At the r²SCAN+SOC level, the (11-20) surface of SrCaAu2Ga2 (space group P-3m1) (6.8 Å film) shows an electron work function of 3.42 eV.

At the r²SCAN+SOC level, the (0001) face of Mg2RuSn (space group P63/mmc, No. 194) (8.6 Å thick) shows an electron work function of 3.21 eV.

At the r2SCAN level, the (100) face of ReGa3 (space group P42/mnm, No. 136) (16.2 Å thick) shows an electron work function of 4.42 eV.

At the HSE06 level, the (001) face of FeCo5Ga6 (space group Immm, No. 71) (12.0 Å thick) shows an electron work function of 4.71 eV.

At the HSE06 level, the (001) face of LaRhGe2 (space group Cmcm, No. 63) (4.3 Å thick) shows an electron work function of 4.00 eV.

At the rev-vdW-DF2 level, the (11-20) face of Ti4SnPN2 (space group P-6m2, No. 187) (4.7 Å thick) shows an electron work function of 3.81 eV.

According to WC, the (010) face of MoRuAl4 (space group Cmmm, No. 65) (16.9 Å thick) has an electron work function of 3.84 eV.

At the r2SCAN level, a Na-on-Ca substitution (Na_Ca) in a sheet of CaS2O6 (1 out of 4) shows an electron work function of 8.13 eV.

At the WC level, the (100) face of TiNb4 (space group C2/m, No. 12) (6.7 Å thick) shows an electron work function of 3.79 eV.

According to PBEsol, the (110) face of Ta2VFe (space group P4/mmm, No. 123) (4.3 Å thick) has an electron work function of 4.44 eV.

According to r²SCAN+rVV10, the (110) surface of La4AgAl (space group P4/mmm) (8.2 Å film) has an electron work function of 3.21 eV.

According to HSE06, the (101) face of Pt4PdZn5 (space group P4/mmm, No. 123) (11.2 Å thick) has an electron work function of 4.13 eV.